Formula & Space group & Theory & Computed least direct gap [eV] \\
\hline
LiBaAsP6 & P-1 & HSE06 & 2.35 \\